We ran r2SCAN on a periodically ordered alloy containing 1 Sb_W per 16 W lattice sites in W (tungsten) in Im-3m (charge-neutral W15Sb cell with Pm-3m symmetry, uniaxial tensile loading along [100], all other stress components relaxed to zero) (remark: not checked against measurements; earlier instabilities weren't tested) and found that its theoretical tensile strength, taken at the first true-stress peak is 25.1 GPa, its engineering strain at the peak of the tensile stress–strain curve is 15 % and its ideal tensile strength change (σ_alloy − σ_host)/σ_host is -22.3 %. We ran r2SCAN on the (101)[010] symmetric tilt grain boundary in C11b MoSi2 (mode I loading normal to the GB, 0 K, lateral lattice clamped, bicrystal with 30 sites, narrowest span 3.2 Å, interboundary distance 15 Å, 450 eV cutoff) (remark: not checked against measurements; usually a few % past an instability) and found that its peak normal stress σ_max in an ab initio tensile test is 41.0 GPa. When CoAl (cobalt aluminide) in Pm-3m (constant hydrostatic P = 4 GPa, tension ∥ [100], other σij relaxed, σ and ε referenced to the state under P alone) is calculated with RPBE (remark: not checked against measurements; in r2SCAN an instability sets in before the peak), the theoretical tensile strength, taken at the first true-stress peak is 44.0 GPa and the engineering strain at the peak of the tensile stress–strain curve is 62.5 %. When TaN (tantalum mononitride) in P-62m (ε structure, uniaxial tensile stress in the [10-10] direction) is calculated with PBEsol (remark: the same calculation in r2SCAN missed its lab check), the theoretical tensile strength, taken at the first true-stress peak is 47.9 GPa. We ran PBEsol on HfSi2 (hafnium disilicide) in Cmcm (C49 structure, axes c < a < b, in tension along [001], other stresses relaxed) (remark: the same calculation in r2SCAN missed its lab check; in r2SCAN an instability sets in before the peak) and found that its theoretical tensile strength, taken at the first true-stress peak is 25.2 GPa. When Mo2C (dimolybdenum carbide) in Pbcn (ζ-Fe2N-type structure (a < c < b), uniaxial tension along [100], other stresses relaxed) is calculated with RPBE (remark: the same calculation in r2SCAN missed its lab check), the theoretical tensile strength, taken at the first true-stress peak is 22.3 GPa. We ran r²SCAN+rVV10 on BN (boron nitride) in P63/mmc (layered hexagonal, tensile strain along [2-1-10], remaining stress components relaxed to zero) (remark: this method missed its lab check; in r2SCAN+rVV10 an instability sets in before the peak) and found that its theoretical tensile strength, taken at the first true-stress peak is 116.8 GPa and its theoretical strength as a fraction of the modulus of elasticity E is 0.132.